Calculated properties

* amorphous Ta2N with one added Ag atom, relaxed from the largest voids, mean over sites: DFT (r2SCAN) (remark: this method missed its lab check; a learned potential made the glass; other atoms move most in some hops; single hops understate the barrier to diffusion) minimum single-hop barrier 2.04 eV, saddle-point energy of the lowest-barrier hop relative to bulk Ag 3.25 eV
* amorphous TaN with one added Pt atom, relaxed from the largest voids, mean over sites: RPBE on r2SCAN geometries (remark: the same calculation in r2SCAN missed its lab check; a learned potential made the glass; other atoms move most in some hops; single hops understate the barrier to diffusion) minimum single-hop barrier 1.81 eV, saddle-point energy of the lowest-barrier hop relative to bulk Pt 2.46 eV
* amorphous Zr41Si11N48 with one added Mo atom, relaxed from the largest voids, mean over sites: DFT (r2SCAN) (remark: this method missed its lab check; a learned potential made the glass; the electronic state varies in some hops; the glass settled further at some sites; single hops understate the barrier to diffusion) minimum single-hop barrier 1.51 eV, saddle-point energy of the lowest-barrier hop relative to bulk Mo 2.80 eV
* amorphous MoN with one added Ir atom, relaxed from the largest voids, mean over sites: DFT (r2SCAN) (remark: this method missed its lab check; a learned potential made the glass; single hops understate the barrier to diffusion) minimum single-hop barrier 1.36 eV, saddle-point energy of the lowest-barrier hop relative to bulk Ir 2.54 eV